Calculated properties

compound & space group & theory & remark & result \\
\hline
trigonal MgHgSe2 & P3m1 & r2SCAN+rVV10 and r2SCAN & - & largest thickness-shear coupling k² 4.1 %; largest effective transverse piezoelectric coefficient of a clamped film 0.41 C/m²; largest piezoelectric energy harvesting (PEH) figure of merit 1.7 GPa \\
orthorhombic SrPbSiO4 & P2_12_12_1 & r²SCAN & signs depend on the cell's orientation & clamped-ion electro-optic coefficient r63 0.49 pm/V; clamped-ion electro-optic coefficient r41 0.47 pm/V; clamped-ion electro-optic coefficient r52 0.47 pm/V \\